{"compound": "Sr₂Pb(001) slab", "space_group": "Pnma, No. 62", "system": "5.0 Å thin film", "method": "DFT-LDA", "electron affinity [eV]": 0.9}
{"compound": "Ga₄AlN₂P₃(112̄0) slab", "space_group": "R3m, No. 160", "system": "3.6 Å thin film", "method": "DFT (PBEsol)", "electron affinity [eV]": 3.5}
{"compound": "SrBi2O6", "space_group": "P63/mcm", "system": "(10-11) surface, 6.6 Å film", "method": "EV93", "electron affinity [eV]": 5.1}
{"compound": "ScOBr (scandium oxybromide)", "system": "lutetium substituting for scandium (Lu_Sc) in a sheet, on 1 of 8 sublattice sites", "method": "DFT-LDA", "electron affinity [eV]": 4.3}